{"compound": "tetragonal Li3NbO4", "space_group": "I4/mmm", "system": "-1.5% isotropic strain within the (110) plane", "method": "r²SCAN", "ΔE vs. the undeformed cell [meV per atom]": 3.181, "average in-plane stress (tensile positive) [GPa]": -3.884}
{"compound": "trigonal Sc6O", "space_group": "P-31m", "system": "-3% uniaxial strain parallel to [0001]", "method": "SevenNet-l3i5 (machine-learned potential)", "ΔE vs. the undeformed cell [meV per atom]": 6.625, "uniaxial normal stress (compression negative) [GPa]": -3.474}